Computed values

Q: What does r²SCAN give for a (101) slab of chalcopyrite-type LiPN2 (remark: may be polar)?
A: The γ_surf is 2.41 J/m².

Q: What does r²SCAN give for the (001) surface of P2O5 in P4122?
A: The γ_surf is 0.25 J/m².

Q: What does r2SCAN+U give for a (113) slab of CaSmFeO4 in Aem2?
A: The γ_surf is 1.25 J/m².

Q: What does r2SCAN+rVV10 give for a (0001) slab of NaSiN in R3m (remark: may be polar)?
A: The γ_surf is 0.99 J/m².

Q: What does r2SCAN+rVV10 give for a (11-21) slab of GaSeCl in P3m1?
A: The γ_surf is 0.44 J/m².

Q: What does r2SCAN+U give for a (210) slab of TlFeOF2 in P4/mmm?
A: The γ_surf is 0.36 J/m².

Task: estimate the r2SCAN+rVV10 result for a (210) slab of Cd4BeTe5 in I-4.
Answer: γ_surf 0.40 J/m²

Task: estimate the r2SCAN+rVV10 result for a (012) slab of NaLiCa4Sb2O2 in Pmm2 (remark: may be polar).
Answer: γ_surf 0.90 J/m²

Task: estimate the r2SCAN+rVV10 result for the (10-17) surface of Y2SbTe4 in R-3m.
Answer: γ_surf 0.14 J/m²

Task: estimate the r²SCAN result for a (10-12) slab of La4InO3 in P6_3/mmc.
Answer: γ_surf 0.81 J/m²

Q: What does r2SCAN+U give for a (10-10) slab of LiIrMo3O8 in P6_3mc?
A: The γ_surf is 1.79 J/m².

Task: estimate the r²SCAN result for a (100) slab of baddeleyite-type NbON.
Answer: γ_surf 1.31 J/m²

Task: estimate the r²SCAN result for a (101) slab of Cu2GaBS4 in I-4.
Answer: γ_surf 0.49 J/m²

Q: What does r²SCAN give for a (01-12) slab of Zr7NbW in R3?
A: The γ_surf is 1.81 J/m².

Task: estimate the r²SCAN result for the (10-10) surface of AgCuP2S2 in P31.
Answer: γ_surf 0.46 J/m²

Task: estimate the r2SCAN+rVV10 result for the (11-20) surface of Zn(NO2)F3 in P63/m (remark: perhaps lowered by a distortion).
Answer: γ_surf 0.33 J/m²

Task: estimate the r²SCAN result for the (11-20) surface of DyGaO3 in R3m.
Answer: γ_surf 1.03 J/m²

Task: estimate the r2SCAN+rVV10 result for the (110) surface of PaRu3C in Pm-3m.
Answer: γ_surf 2.35 J/m²

Task: estimate the r²SCAN result for a (321) slab of Co5Ge2B in I4/mcm.
Answer: γ_surf 1.58 J/m²

Q: What does r²SCAN give for a (010) slab of Ta2W3Si10 in C2/m?
A: The γ_surf is 2.25 J/m².

Q: What does r2SCAN+rVV10 give for a (011) slab of KSr2Bi in Cmcm?
A: The γ_surf is 0.37 J/m².

Q: What does r2SCAN+rVV10 give for a (100) slab of BiAl2Se4 in P4/nnc?
A: The γ_surf is 0.36 J/m².

Task: estimate the r²SCAN result for a (010) slab of CsB2PO6 in Pna2_1.
Answer: γ_surf 0.30 J/m²

Q: What does r²SCAN give for the (102) surface of ScNbB4 in Immm?
A: The γ_surf is 3.13 J/m².